According to r2SCAN meta-GGA, I substituting for Te in rhombohedral CdHg₃Se₃Te in #160 (on 1 of 4 sublattice sites) has a lattice constant a of 8.873 Å, a unit cell dimension c of 11.01 Å, an average nearest-neighbor distance at the 4-coordinate dopant site of 3.090 Å and a ΔV/V (per-atom volumes) of 1.348 %.
At the r2SCAN meta-GGA level, Cu substituting for Pd in LaPdGa2Al4 in P4/mmm (1 in 4) shows a lattice constant a of 4.288 Å, a unit cell dimension c of 8.149 Å, an average nearest-neighbor distance at the 8-coordinate dopant site of 2.528 Å and a ΔV/V (per-atom volumes) of -0.564 %.
At the r2SCAN meta-GGA level, Ta substituting for Hf in orthorhombic HfPdSi in #62 (on 1 of 16 sublattice sites) shows a lattice constant a of 6.555 Å, a unit-cell edge length b of 3.867 Å, a unit cell dimension c of 7.550 Å, an average nearest-neighbor distance at the 15-coordinate dopant site of 3.015 Å and a ΔV/V (per-atom volumes) of -0.479 %.
According to r2SCAN meta-GGA, Pd substituting for Cu in orthorhombic AgCu₂PS₄ in #31 (6.25% Pd substitution) has a lattice constant a of 7.632 Å, a unit-cell edge length b of 6.290 Å, a unit cell dimension c of 6.178 Å, an average nearest-neighbor distance at the 4-coordinate dopant site of 2.466 Å and a ΔV/V (per-atom volumes) of 0.368 %.
At the rVV10 level, Pd substituting for Ga in hexagonal gallium telluride in #194 (on 1 of 16 sublattice sites) shows a lattice constant a of 4.174 Å, a unit cell dimension c of 16.70 Å, an average nearest-neighbor distance at the 4-coordinate dopant site of 2.594 Å and a ΔV/V (per-atom volumes) of -0.599 %.
According to HSE06 hybrid DFT, Be substituting for N in orthorhombic CN in #58 (on 1 of 16 sublattice sites) has a lattice constant a of 3.868 Å, a unit-cell edge length b of 5.344 Å, a unit cell dimension c of 2.385 Å, an average nearest-neighbor distance at the 3-coordinate dopant site of 1.689 Å and a ΔV/V (per-atom volumes) of 1.581 %.
At the r2SCAN meta-GGA level, Ca substituting for Na (site 1 of 2) in monoclinic Na₃Mg₂BiO₆ in #12 (on 1 of 12 sublattice sites) shows a lattice constant a of 5.454 Å, a unit-cell edge length b of 9.468 Å, a unit cell dimension c of 5.700 Å, an average nearest-neighbor distance at the 6-coordinate dopant site of 2.355 Å and a ΔV/V (per-atom volumes) of 1.325 %.
At the DFT (PBEsol) level, Cd substituting for In in tetragonal U₂Pt₂In in #127 (25% Cd substitution) (remark: not the ground state) shows a lattice constant a of 7.685 Å, a unit cell dimension c of 3.575 Å, an average nearest-neighbor distance at the 14-coordinate dopant site of 3.292 Å and a ΔV/V (per-atom volumes) of -0.155 %.
According to r2SCAN meta-GGA, Al substituting for Sn in trigonal Sc₂Pt₃Sn in #164 (on 1 of 6 sublattice sites) has a lattice constant a of 4.610 Å, a unit cell dimension c of 11.48 Å, an average nearest-neighbor distance at the 14-coordinate dopant site of 2.936 Å and a ΔV/V (per-atom volumes) of -1.119 %.
At the r2SCAN meta-GGA level, hexagonal TiCrIr₆ in #187 shows a lattice constant a of 5.435 Å and a unit cell dimension c of 4.341 Å.
At the DFT (PBEsol) level, cubic TiMnRuSn in #216 shows a lattice constant a of 6.146 Å.
At the r2SCAN meta-GGA level, tetragonal FeCoPd₂P₂ in #115 shows a lattice constant a of 3.610 Å, a unit cell dimension c of 5.762 Å, a crystal density of 8.615 g cm⁻³, an average nearest-neighbor distance of 2.223 Å and an average bond length from P to its 5 closest atoms of 2.208 Å.
According to r2SCAN meta-GGA, Si substituting for As (site 1 of 3) in monoclinic Mo₄As₃P in #6 (on 1 of 12 sublattice sites) has a lattice constant a of 5.912 Å, a unit-cell edge length b of 3.343 Å, a unit cell dimension c of 6.371 Å, an average nearest-neighbor distance at the 8-coordinate dopant site of 2.612 Å and a ΔV/V (per-atom volumes) of -0.603 %.
According to r2SCAN meta-GGA, Pd substituting for Si in orthorhombic BeSiN2 in Pna21 (1 in 16) has a lattice constant a of 5.008 Å, a unit-cell edge length b of 5.777 Å, a unit cell dimension c of 4.674 Å, an average nearest-neighbor distance at the 4-coordinate dopant site of 2.003 Å and a ΔV/V (per-atom volumes) of 1.381 %.
According to r2SCAN+rVV10, Mn substituting for Sn in rhombohedral SnSb₂Te₄ in #166 (on 1 of 4 sublattice sites) has a lattice constant a of 4.318 Å, a unit cell dimension c of 41.68 Å, an average nearest-neighbor distance at the 6-coordinate dopant site of 2.948 Å and a ΔV/V (per-atom volumes) of -1.636 %.
According to r2SCAN meta-GGA, As substituting for Si in tetragonal Mn₃Co₄Si in #139 (on 1 of 4 sublattice sites) has a lattice constant a of 3.992 Å, a unit cell dimension c of 11.33 Å, an average nearest-neighbor distance at the 8-coordinate dopant site of 2.449 Å and a ΔV/V (per-atom volumes) of 0.974 %.